Calculated properties

PrNd$_2$Pm$_3$N$_6$ (C2/m) / HSE06 (remark: 4f levels left out) / calculated E$_g$ (direct) 0.73 eV
CrGa2Sb2 (Ibam) / r²SCAN / Sb 5s-band center vs. E$_F$ (occupied states) -9.48 eV / antimony 5p occupation number per atom 3.3 / Sb 5p-band center vs. E$_F$ (occupied states) -3.33 eV